DFT results

trigonal potassium hexafluoroarsenate(V) in P3m1, #156 / r2SCAN+rVV10 / magnetic moment per atom: 0.0 μ_B/atom
monoclinic rubidium sodium zinc oxide (Rb2Na4Zn2O5) in C2/m, #12 / r²SCAN / magnetic moment per atom: 0.0 μ_B/atom
trigonal magnesium aluminum silicide (MgAl2Si2) in P-3m1, #164 / isotropic Eliashberg theory in PBEsol / superconducting Tc within the isotropic approximation to Eliashberg theory: 0.2 K
L12 TiCo3 in Pm-3m, #221 / PBE / transport spin polarization (negative if minority spins dominate): -51 % / majority-minus-minority spin difference in the squared Drude plasma frequency Δ(ω_p²): -11.1 eV²